| formula | symmetry | theory | result |
|---|---|---|---|
| CsPbCl2F | Amm2 | r²SCAN+rVV10 | largest coupling of a longitudinal thickness vibration 0.9 %; largest longitudinal piezoelectric strain coefficient 11.0 pC/N; largest longitudinal piezoelectric stress coefficient 0.23 C/m²; largest longitudinal piezoelectric voltage coefficient 82.1 mV m/N; hydrostatic piezoelectric coefficient 3.9 pC/N; largest piezoelectric shear coefficient 24.3 pC/N |
| Cs4MgGe3Cl12 | R3m | r²SCAN+rVV10 | largest coupling of a longitudinal thickness vibration 20.9 %; largest longitudinal piezoelectric strain coefficient 40.3 pC/N; largest longitudinal piezoelectric stress coefficient 1.62 C/m²; largest transverse coefficient e31,f of a clamped film 0.56 C/m²; largest longitudinal piezoelectric voltage coefficient 133.0 mV m/N; largest harvesting figure e31,f²/ε 1.1 GPa |